Calculated properties

BaWN3 (110) surface (space group No. 12), 14.9 Å thick film | PBEsol | ionization energy: 2.69 eV
CsLiSeO4 (space group No. 216) | r2SCAN+D3(BJ)-ATM | volume: 19.0 Å³/atom
cubic K2SiF6 (space group No. 225) | r2SCAN | energy of formation: -3.37 eV/atom; vs measured: formation enthalpy -3.4041 eV/atom (298 K)
ordered Zr1.75Ti0.25Co (space group No. 74), distant dopant pair | rev-vdW-DF2 | density of states within about 0.4 eV of the Fermi level: 1.149 states/eV per atom
LaTiPt2Zn (space group No. 119) | r2SCAN | volume: 19.8 Å³/atom
MgZr5ScSn (space group No. 38) | HSE06 | energy of formation: -0.18 eV/atom
HfW3N2 (space group No. 99) | AM05 | density of states within about 0.4 eV of the Fermi level: 0.324 states/eV per atom
two-layer pseudowollastonite (CaSiO3), Zn-on-Si substitution (site 2 of 2), 1 out of 6 | HSE06 | lattice constant a: 12.15 Å | lattice constant b: 7.159 Å | lattice constant c: 10.39 Å | mean distance from the doped site to its 4 nearest neighbours: 1.923 Å | change in volume per atom: 4.363 %
CuZnAs (space group P63mc) | r2SCAN+SOC | density of states within about 0.4 eV of the Fermi level: 0.073 states/eV per atom
Pd3Te (space group No. 82) | PBEsol | lowest optical phonon at the zone centre (negative if imaginary): 28.02 cm⁻¹
PtZn2Al (space group No. 194), neutral Al-on-Zn antisite defect, 32-atom supercell | MN12-L | density of states within about 0.4 eV of the Fermi level: 0.207 states/eV per atom
Hf4ZrS10 (space group P-3m1), Nb substituting for Hf (site 1 of 2), 1 in 12 | r2SCAN+D3(BJ) | net spin moment of the cell: 1 μB | largest spin moment on one atom: 0.595 μB
ordered Sc2As0.5Sb0.5Bi (space group No. 10), Sn-on-Bi substitution (site 1 of 2), 1 out of 8 | r2SCAN+D3(BJ)-ATM (remark: doubtful: it includes the strain energy of another functional's geometry) | substitution energy: 0.81 eV
YTiF6 (001) surface (space group No. 225), 4.1 Å thick film | PBEsol | density of states within about 0.2 eV of the Fermi level: 0.584 states/eV per atom | spin polarisation near the Fermi level: 99.87 % | largest spin moment on one atom: 0.533 μB
Hf2SiAsTe2 (space group No. 115), two-dimensional structure, 2L | MVS | work function: 4.62 eV
Mg9Si5 (space group P63/m), Pb substituting for Mg (4-fold site), 1 in 18 | r2SCAN | lattice constant a: 7.227 Å | lattice constant c: 12.35 Å | mean distance from the doped site to its 4 nearest neighbours: 2.921 Å | change in volume per atom: 2.352 %
Co3Sn4 (space group No. 166) | r2SCAN | density of states within about 0.4 eV of the Fermi level: 0.821 states/eV per atom
Ra2CaWO6 (110) surface (space group No. 225), 6.0 Å thick film | r2SCAN | calculated band gap: 2.99 eV
Fe3As (space group No. 223), neutral Fe-on-As antisite defect, Fe-rich case, periodic cell with 32 atoms | N12 (remark: doubtful: it includes the strain energy of another functional's geometry) | defect formation energy: 0.79 eV
TaRh2 (001) surface (space group No. 63), 7.8 Å thick film | PBEsol+DMFT | largest lasting moment of a d shell in the paramagnet: 0.072 μB | largest instantaneous moment of a d shell: 1.259 μB | mass enhancement of the quasiparticles: 1.094
Cu5NiSn2 (space group No. 25) | MACE-MPA-0 (machine-learned potential) | transverse speed of sound in a polycrystal: 2.092 km/s | elastic Debye temperature: 289.8 K
SrCo4Ge6, film, in (001) orientation,, about 8 Å thick, orientation given in the ordered crystal's axes, with tin in place of the outermost germanium | PBEsol | density of states within about 0.2 eV of the Fermi level: 0.524 states/eV per atom
KCuTe (space group P-6m2), (11-20) surface, 15.4 Å film | LDA (remark: doubtful: it includes the strain energy of another functional's geometry) | surface energy: 0.46 J/m2
PtNi3CuAl3 (space group No. 99), Ag-on-Pt substitution, 1 out of 4 | LDA | density of states within about 0.4 eV of the Fermi level: 0.411 states/eV per atom